Mg substituting for Al adjacent to Y substituting for Al in corundum (Al2O3) (charge +2, spin 3/2, about C1 symmetry, nucleus: Al with 6 O at 1.83 to 2.00 Å, 1.89 Å from the atom with the most spin) was studied in PBEsol on HSE06 geometries, where its quadrupole coupling eQVzz/h of ²⁷Al equals -2.75 MHz and its net spin on the atom (in its Voronoi cell) equals -0.005 electrons. Within rev-vdW-DF2, a cluster of 2 aluminum atoms on an octahedrally coordinated (1T) SnS2 monolayer (lowest-energy geometry found, no chemical reaction with the support) (remark: the same calculation in r2SCAN+rVV10 missed its lab check; rests on an intact structure that is metastable against reacting with the surface) is found to have an energy per atom relative to the bulk metal of 0.64 eV and a binding energy per atom against free atoms (positive if bound) of 2.71 eV. An N atom (bonded to 2 H and C, and to Ti of the surface) of intact adsorbed MeNH2 on bare C54-phase TiSi2(001) (coverage 0.64 × 10¹⁴ cm⁻²) was studied in r2SCAN ΔSCF on r2SCAN+rVV10 geometries (remark: not checked against measurements; the thin slab distorts; the surface is metastable, as it has a lower form), where its core-level N 1s binding-energy shift (relative to N bonded to 2 H and C in gaseous MeNH2, after adding the adsorbate-free surface's work function) equals -0.67 eV, its initial-state part of the N 1s shift (relative to N bonded to 2 H and C in gaseous MeNH2, after adding the adsorbate-free surface's work function) equals 2.16 eV and its final-state (screening) part of the N 1s shift (relative to N bonded to 2 H and C in gaseous MeNH2, after adding the adsorbate-free surface's work function) equals -2.83 eV. Within HSE06-D3(BJ)//r2SCAN+rVV10, the reaction AsH2C(CH3)3(g) + Cl* → AsHC(CH3)3* + HCl(g) (exchange with a surface group; the molecule's H atom bonds to the surface group's Cl atom, and the rest of the molecule stays on the surface) at a surface Ga atom on otherwise clean GaAs(001) surface in its c(4×4)α reconstruction (one neighbouring As carries H, the dimer sits mid-block, 1.28 nm² cell) (remark: not checked against measurements) is found to have an adsorption energy before reaction (negative if bound) of -1.32 eV and a reaction energy (from the separated reactants to the separated products) of 0.11 eV. A Nb interstitial in Ti2AlN in P6_3/mmc was studied in r2SCAN (remark: not checked against measurements; it pushes an atom of Al off its site), where its solution energy (against bulk Nb) equals 3.15 eV. Within RPBE on r2SCAN geometries, an excess V atom in non-crystalline Ta50C25N25 (initially placed in the largest voids and relaxed, averaged over sites) (remark: not checked against measurements; a learned potential made the glass; an estimate, as the glass settled further at some sites; the glass settled further at some sites) is found to have a solution energy (against bulk V) of -0.64 eV. An O atom (bonded to 2 In, 1 Ga and 1 Zn; to 1 In, 1 Ga and 1 Zn without the defect; 2.45 Å from the defect) at an O vacancy holding one H (charge -1; as H on metal; the missing O was bonded to 2 In and 1 Ga; nearest metals Ga at 1.6 Å, In at 1.6 Å, In at 2.8 Å, Ga at 3.2 Å and Zn at 3.5 Å) in amorphous InGaZnO_x (In/Ga/Zn molar ratio 2/1/2) was studied in HSE06 on r2SCAN geometries (remark: such values missed their lab check; a learned potential made the glass; it may ionize in a larger cell; metals trap two of the electrons, and in HSE06 such forms are almost never as stable as charge +1), where its quadrupole coupling C_Q of ¹⁷O equals 1.22 MHz. gaseous Cu(nacnac)(N2) (name: (N,N'-dimethyl-2,4-pentanediiminato)(dinitrogen)copper) was studied in binary-encounter-Bethe (BEB) theory on Hartree-Fock orbitals with an ωB97M-V threshold (remark: not checked against measurements), where its electron-impact ionization rate coefficient (Maxwellian electrons, kT = 2 eV) equals 1.4e-15 m³/s, its electron-impact ionization rate coefficient (Maxwellian electrons, kT = 3 eV) equals 6.9e-15 m³/s, its electron-impact ionization rate coefficient (Maxwellian electrons, kT = 5 eV) equals 3.5e-14 m³/s and its electron-impact ionization rate coefficient (Maxwellian electrons, kT = 10 eV) equals 1.7e-13 m³/s. Within r2SCAN, an O atom (bonded to 1 In and 2 Ga; 3.88 Å from the defect) at interstitial H (charge +1; as a hydroxyl; nearest metals Ga at 2.4 Å, In at 2.8 Å, Ga at 2.8 Å, In at 3.0 Å and Ga at 3.1 Å) in amorphous In-Ga oxide (In:Ga = 1:2) (remark: such values missed their lab check; a learned potential made the glass) is found to have a quadrupole coupling C_Q of ¹⁷O of 6.05 MHz and a field-gradient asymmetry η of 0.02. Within r2SCAN+rVV10//rev-vdW-DF2, AlClI2 adsorbed on Al-terminated NiAl(100) (remark: the same calculation in rev-vdW-DF2 missed its lab check on binding energies; some starts fell apart, so it may be short-lived) is found to have a harmonic free energy of adsorption at 10 Pa (200 °C) of -1.86 eV, a harmonic free energy of adsorption at 10 Pa (300 °C) of -1.59 eV and a harmonic free energy of adsorption at 10 Pa (400 °C) of -1.33 eV. Within rev-vdW-DF2, the band of the N-H stretch of weakly hydrogen-bonded NH bonded to three Ga (one mode per cell) at the reacting site after the step N-H* + SiMe3(NMe2) → N-SiMe3* + HNMe2 on GaN(10-10) slab with a single H adsorbed on every top-layer N and a single NH2 on every top-layer Ga (1.0 nm² per periodic cell) (remark: not checked against measurements; the product may have lower forms) is found to have an infrared intensity (per cell, field normal to the surface) of 4.5 km/mol. Within HSE06-D3(BJ) on r2SCAN+rVV10 geometries, a bilayer of WSiGeN4 (N-Si-N-W-N-Ge-N from the bottom) on WSi2N4 in AbBcBbA BaAcAaB stacking (site letters run upward, cations lowercase and anions uppercase, layers constrained to equal in-plane lattice constants) (remark: not checked against measurements) is found to have an electrostatic potential step (vacuum above minus below) of -558.4 mV. Within binary-encounter-Bethe (BEB) theory on Hartree-Fock orbitals with an ωB97M-V threshold, gaseous Pt(CO)2(py) (name: dicarbonyl(pyridine)platinum) (remark: not checked against measurements) is found to have a total electron-impact ionization cross section at 50 eV of 21.7 Å², a total electron-impact ionization cross section at 70 eV of 23.4 Å², a total electron-impact ionization cross section at 100 eV of 23.3 Å², a total electron-impact ionization cross section at 200 eV of 19.1 Å², a total electron-impact ionization cross section at 500 eV of 11.6 Å² and a total electron-impact ionization cross section at 1000 eV of 7.10 Å². The band of the symmetric Ge-H stretch of GeH2 bonded to two Ge (one mode per cell) at the reacting site after the step Ge2H6(g) → Ge2H5* + H* (at the two atoms of one dimer (bare Ge and bare Ge)) on clean (2 × 1) Si(001) surface (2.4 nm² per periodic cell) was studied in r2SCAN+rVV10 (remark: the product may have lower forms), where its harmonic wavenumber equals 2099 cm-1, its anharmonic wavenumber (Morse estimate) equals 2020 cm-1 and its harmonic wavenumber with D in place of H equals 1492 cm-1. Al(iPr-amd)(C2H5) adsorbed on Al/Cu-terminated θ-CuAl2(101) (iPr-amd: N,N'-diisopropylacetamidinate) was studied in rev-vdW-DF2, where its longest C-N bond length within the adsorbate equals 1.51 Å. Within r2SCAN, HfB2 in P6/mmm (AlB2-type structure, in tension along [0001], other stresses relaxed) is found to have a volume change (at 15% tensile strain) of 10.5 %, a volume change (at 17.5% tensile strain) of 12.4 %, a volume change (at 20% tensile strain) of 14.3 %, a volume change (at 22.5% tensile strain) of 16.2 %, a volume change (at 25% tensile strain) of 18.3 % and a volume change (at 27.5% tensile strain) of 20.4 %. Within r2SCAN ΔSCF, an In atom (with a share of the trapped electrons; neighbours O at 2.23, 2.23 and 2.33 Å; nearest metal Zn at 2.84 Å; 2.91 Å from the defect) at interstitial H (charge -1; as a hydroxyl; nearest metals Ga at 2.3 Å, Ga at 2.4 Å, In at 2.8 Å, In at 2.8 Å and Zn at 2.9 Å) in amorphous InGaZnO_x (In/Ga/Zn molar ratio 1/1/2) (remark: not checked against measurements; a learned potential made the glass; it may ionize in a larger cell; metals trap two of the electrons, and in HSE06 such forms are almost never as stable as charge +1; includes a lasting rearrangement of the glass; without the cell's charged background, about 0.2 eV higher per unit of positive charge) is found to have a core-level In 3d binding-energy shift (relative to its element's mean in the defect-free film) of -0.28 eV. Within DD-r2SCAN, C on O's site next to Zr on Si's site in alpha-quartz SiO2 in P3221 (in its lowest form at each charge) (remark: depends on the cell's size; not checked against measurements) is found to have a lowest principal value of the elastic dipole (positive if it expands the crystal) (charge +2, Fermi level at the valence band top) of -18.4 eV, a middle principal value of the elastic dipole (positive if it expands the crystal) (charge +2, Fermi level at the valence band top) of 3.0 eV and a highest principal value of the elastic dipole (positive if it expands the crystal) (charge +2, Fermi level at the valence band top) of 17.8 eV. Within r2SCAN+rVV10, polar orthorhombic (Pca21) HfO2 with Sc on 6.25% of the cation sites and compensating vacancies on 1.56% of the O sites ((001) thin film, in-plane biaxial strain +3%, one Hf30Sc2O63 quasirandom supercell, homogeneous ferroelectric switching along the Pbcm path in which O²⁻ penetrates the cation planes) is found to have a mean travel of the anions relative to the cations of 0.753 Å and an effective charge of an anion over its travel of -2.11 e. The reaction Hf-O + HCl → Hf-Cl + H-O of one molecule with one Hf-O bond in amorphous phase of HfAl2O5 (single typical site, bond length 2.27 Å, first shell of target Hf: 7 O, of leaving O: 3 Al and 1 Hf, angles to the bond at O: 79°, 100°, 125°) was studied in PBE0-D3(BJ) on r2SCAN+rVV10 geometries (remark: a learned potential made the glass), where its computed gap of the cell at Γ (before the molecule comes) equals 6.58 eV. gaseous PtF(acac) (name: (acetylacetonato)fluoroplatinum) was studied in binary-encounter-Bethe (BEB) theory on Hartree-Fock orbitals with an ωB97M-V threshold (remark: not checked against measurements), where its peak total electron-impact ionization cross section equals 19.5 Å² and its electron energy at the peak of the ionization cross section equals 88 eV. Within r2SCAN+rVV10, single CO on free-standing 1L h-BN (one molecule) with a 13-atom vacancy of the three hexagons about one B, each of the 9 rim atoms bonded to one H (noncovalently adsorbed) is found to have a distance of its centre of mass from the sheet's mid-plane of 0.90 Å, a lateral distance of its centre of mass from the defect's centre of 0.26 Å, an angle between the line from the molecule's O to its C and the normal that points away from the sheet of 81 degrees, a Bader charge of the molecule of 0.00 e, a shortest distance from the molecule's C to the sheet's H of 2.63 Å and a shortest distance from the molecule's O to the sheet's H of 2.64 Å. A Hf atom (in C12H27HfO3; bonded to 3 O, and to 2 O of the surface) of reacted Hf(OtBu)4 (split into C12H27HfO3 (on O) and C4H9O (on Mo)) on O(2×1)/Mo(110) with threefold-hollow adsorption at θ_O = 0.5 (coverage 0.55 × 10¹⁴ cm⁻²) was studied in RPBE ΔSCF on r2SCAN+rVV10 geometries (remark: its lab check passed, but had no case like this; its calibration, in a metal, may not carry over; other products may be lower; less sure for a transition metal in a compound), where its core-level Hf 4f7/2 binding energy (from the Fermi level, calibrated to one measured line) equals 15.78 eV. Mg on Hf's site in HfO2 in P42/nmc was studied in DD-RSH-CAM, where its displacement of the Mg atom from the lattice site (charge +2) equals 0.30 Å and its displacement of the Mg atom from the lattice site (charge 0) equals 0.18 Å. Within harmonic transition-state theory on optB88-vdW//rev-vdW-DF2, CH3CH2I(a) → CH2CH2I(a) + H(a) on the Ru(0001) surface with a preadsorbed fluorine density of 11.8 atoms/nm² (slab cell with a surface area of 1.02 nm²) (remark: the same calculation in rev-vdW-DF2 missed its lab check on clean surfaces' barriers; the barrier may be far too high, as the path may not begin at the reactant's lowest pose) is found to have a log10 of the forward rate constant in s⁻¹ (200 °C) of -7.7, a log10 of the forward rate constant in s⁻¹ (300 °C) of -4.3, a log10 of the forward rate constant in s⁻¹ (400 °C) of -1.9, a log10 of the backward rate constant in s⁻¹ (300 °C, per site at unit coverages) of 12.3 and a log10 of the reaction probability per collision from the gas (300 °C, if the layer doesn't block it) of -8.9. Within r2SCAN+rVV10 on rescaled rev-vdW-DF2 geometries, subsurface interstitial H under the Pd(111) surface (the most weakly bound atom of an adsorbed layer of 15.1 H atoms/nm² (9 per cell), with the others left on the surface, most stable site 2.15 to 4.3 Å deep) (remark: the same calculation in rev-vdW-DF2 missed its lab check on pure metals) is found to have an energy relative to H on the surface of 0.41 eV. Within HSE06 ΔSCF on r2SCAN geometries, La substituting for Zr adjacent to Ti substituting for Hf in ordered Hf0.5Zr0.5O2 in Pc (polar orthorhombic phase, Hf and Zr in alternate (001) planes, charge -1, atom: Ti with 7 O at 1.85 to 2.42 Å, part of the defect) (remark: such values missed their lab check, which had only other elements) is found to have a core-level Ti 2p binding-energy shift (relative to Ti on Hf's site at charge 0) of -0.36 eV. Ga substituting for Zr adjacent to Ta substituting for Zr in monoclinic ZrO2 in P2_1/c (charge +1, spin 1/2, about C1 symmetry, nucleus: Zr with 7 O at 2.04 to 2.30 Å, 2.3 Å from the atom with the most spin) was studied in HSE06 (remark: a lower, rearranged state exists; the isotropic part is numerically unsure by about 3 MHz; the isotropic part lacks core polarization), where its isotropic ⁹¹Zr hyperfine coupling a equals 9.24 MHz. Within rev-vdW-DF2, H-H bond scission in adsorbed H2 to give 2 H* on Ir(211) precovered by 9.1 H nm⁻² (slab cell with a surface area of 1.09 nm²) (remark: this method missed its lab check on clean surfaces' barriers; a stray imaginary mode, so a lower structure may lie near; the saddle is mainly another motion than the bond's breaking) is found to have an activation barrier from the adsorbed reactant of 0.11 eV, a reverse activation barrier from the separately adsorbed products of 0.93 eV and an energy of the transition state relative to the gas-phase reactant of 0.05 eV. Within r2SCAN, an In atom (bonded to 5 O; to 6 O without the defect; 2.51 Å from the defect) at an O vacancy holding two H (charge +2; as one H on metal and a hydroxyl; the missing O was bonded to 4 In; nearest metals In at 2.2 Å, In at 2.2 Å, In at 2.2 Å, In at 2.7 Å and In at 3.8 Å) in amorphous In-Ga oxide (In:Ga = 3:1) (remark: not checked against measurements; a learned potential made the glass; without the cell's charged background, about 0.2 eV higher per unit of positive charge; with the core hole its sign may differ) is found to have an initial-state In 1s binding-energy shift (relative to its element's mean in the defect-free film) of 0.70 eV and an initial-state In 1s binding-energy shift (relative to the same atom without the defect) of 0.31 eV. A free-standing 0.57 nm thick (001) film of TaP in I41md (4 atomic layers, unlike faces with the top one Ta-terminated, with 9 F atoms/nm² adsorbed in an ordered layer on the top face) was studied in PBEsol on rescaled r2SCAN geometries (remark: not checked against measurements), where its adsorption energy per F atom (against ½ F2, negative if bound, without zero-point energy) equals -4.96 eV. Ga on Al's site next to a vacancy of N in wurtzite AlN in P63mc (net spin 1 μB at charge 0 and 0 μB at charge -1, in a metastable form at charge 0) was studied in HSE06, where its mass-weighted displacement ΔQ between the charge states (0/-1) equals 1.57 amu^½ Å and its largest displacement of an atom between the charge states (0/-1) equals 0.12 Å.